Computed values

formula & space group & system & theory & remark & result \\
\hline
ordered Si$_{0.5}$Sn$_{0.5}$ & P3m1, No. 156 & -0.5% (0001) biaxial strain & SevenNet-l3i5 (machine-learned potential) & - & strain energy per atom 0.402 meV/atom; average in-plane normal stress (+ tensile, − compressive) -0.469 GPa \\
ordered W$_{0.75}$Mo$_{0.25}$S$_2$ & P$\bar{6}$m2, No. 187 & biaxially strained by +4.5% in the (0001) plane, cell otherwise fixed & GFN1-xTB (tight binding) & - & strain energy per atom 45.99 meV/atom; average in-plane normal stress (+ tensile, − compressive) 8.775 GPa \\
NbTiSr$_2$O$_6$ & P4/mmm, No. 123 & +2.4% uniaxial strain parallel to [110] & PET-MAD-S 1.6 (machine-learned potential) & - & strain energy per atom 5.332 meV/atom; longitudinal stress in uniaxial tension (+) or compression (−) 5.619 GPa \\
CuPt-ordered In$_{0.5}$Ga$_{0.5}$As & - & -2% (0001) biaxial strain & PBE & - & strain energy per atom 8.003 meV/atom; average in-plane normal stress (+ tensile, − compressive) -2.475 GPa \\
dipotassium sodium hexafluoroaluminate & Fm$\bar{3}$m, No. 225 & -2.25% (111) biaxial strain & LDA & - & strain energy per atom 5.012 meV/atom; average in-plane normal stress (+ tensile, − compressive) -2.977 GPa \\
ordered Sn$_{0.5}$Si$_{1.5}$GeC & Pmm2, No. 25 & -1.5% uniaxial strain parallel to [010] & PET-OMAD-S (machine-learned potential) & doubtful: it relaxed to a cell whose proportions differ from the given one's by over 8% & strain energy per atom 1.399 meV/atom; longitudinal stress in uniaxial tension (+) or compression (−) -1.854 GPa \\
MoNbN$_2$ & P$\bar{3}$m1, No. 164 & +0.8% (0001) biaxial strain & PET-OMat-S (machine-learned potential) & - & strain energy per atom 2.291 meV/atom; average in-plane normal stress (+ tensile, − compressive) 4.239 GPa \\
SnHfZr$_2$Te$_8$ & - & two-dimensional crystal, ε$_{biax}$ = +0.8% in plane & MACE-MPA-0 (machine-learned potential) & - & strain energy per atom 0.840 meV/atom; average in-plane stress σ$_{2D}$ (+ tensile, − compressive) 0.334 N/m \\